According to r2SCAN, Ti2ZnMgO6 (#146) has a D_calc of 4.56 g/cm³, a formation energy ΔEcp relative to the most competing phases of 4 meV atom⁻¹ and a cohesive energy of 5.90 eV/atom. At the r2SCAN level, the (011) surface of Au2PdHf (#59) shows a surface energy γ of 1.5 J/m^2. At the r²SCAN, from the optical spectrum level, NiCa2Si (#160) shows a plasma frequency of the Drude term of 3.81 eV. According to BSE on r²SCAN, Cu4Dy4K2S9 (#12) has a S K-edge linear dichroism of 0.12 Mb and an energy of the first S K-edge peak below the conduction band minimum (BSE) of -1.1 eV. At the r²SCAN+rVV10 level, BaSn2Bi (P4/mmm) shows a bulk modulus K of 43 GPa. According to HSE06, β-WLa2O6 has an εs of 35. According to an independent-particle absorption spectrum (r²SCAN+rVV10, shifted to HSE06's gap), InSbSe (#6) has a calculated absorption onset relative to the band gap of 0.44 eV, a birefringence at 589 nm of 0.397 and a RI at 589 nm of 3.42. According to r2SCAN, ZrTa2C3 (P-3m1) has an Ep,mid/Ep,max of the three principal plasma energies of 1, a planar-surface αs of 40 %, a daylight transmittance at a film thickness of 10 nm of 59 %, a −Re(ε)/Im(ε) at a wavelength of 633 nm of 0.72, a spectral reflectance at 633 nm of 56 % and a polarization contrast in reflectance at 633 nm of 5 points. At the HSE06 level, BeHg3S4 (#121) shows a net magnetic moment μ of 0.0 μB/atom. At the HSE06 level, SnS2 (#43) shows a calculated electronic band gap of 3.2 eV. Experiment gives SnS2 (berndtite, P-3m1) a band gap of 2.1 eV. At the r²SCAN+rVV10, averaged at 300 K level, Tl3IrCl6 (P21/c) shows a mean hole effective mass mh* of 2.29 m_0. According to HSE06, CdAg2SiSe4 (#121) has a calculated lowest direct bandgap of 1.46 eV.